| crystal | space group | method | heat of formation [eV per atom] |
|---|---|---|---|
| PdTi5Si12O36 | C2, monoclinic | r2SCANh | -2.95 |